Calculated properties

BeAg2I4(101) surface (I-42m), 11.2 Å film by HSE06 -> surface energy 0.07 J/m²
V8Mo(100) surface (I4/mmm), 13.4 Å film by HISS (remark: doubtful: it includes the strain energy of another functional's geometry) -> surface energy 2.68 J/m²
Zr6Fe7(10-11) surface (R-3m), 12.7 Å film by PET-OMat-S (machine-learned potential) -> surface energy 1.95 J/m²
Mo2Al (P-3m1), (10-11) surface, 11.0 Å film by EAM (force field) -> surface energy 2.24 J/m²
ThPt2 (I4/mmm), (001) surface, 21.5 Å film by HSE06 (remark: doubtful: it includes the strain energy of another functional's geometry) -> surface energy 1.16 J/m²
Nb5GaSn2(010) surface (C2/c), 10.6 Å film by HSE06 (remark: doubtful: it includes the strain energy of another functional's geometry) -> surface energy 2.15 J/m²
WMo (P4/nmm), (100) surface, 4.4 Å film by PBEsol -> surface energy 3.20 J/m²
Pd2AgCu3(101) surface (P4/mmm), 11.4 Å film by PBEsol -> surface energy 1.81 J/m²
PtIn2 (Fm-3m), (311) surface, 9.6 Å film by r2SCAN -> surface energy 1.20 J/m²
Sc4FeRh3 (I4/mmm), (100) surface, 4.5 Å film by PET-OMat-S (machine-learned potential) -> surface energy 1.47 J/m²
TiMoSn(110) surface (I4/mmm), 8.9 Å film by LDA (remark: doubtful: it includes the strain energy of another functional's geometry) -> surface energy 1.84 J/m²
Mg2Zr2Zn(001) surface (I4/mmm), 10.3 Å film by TM (remark: doubtful: it includes the strain energy of another functional's geometry) -> surface energy 0.88 J/m²
MgSc4C2S(11-20) surface (P-6m2), 6.7 Å film by PBEsol -> surface energy 1.53 J/m²
CaSb(11-20) surface (R3m), 9.7 Å film by HSE06 (remark: doubtful: it includes the strain energy of another functional's geometry) -> surface energy 0.71 J/m²
Zr3FeN (Cmcm), (110) surface, 9.3 Å film by PBEsol -> surface energy 2.14 J/m²
IrRhZnSn(110) surface (F-43m), 8.8 Å film by TM (remark: doubtful: it includes the strain energy of another functional's geometry) -> surface energy 1.67 J/m²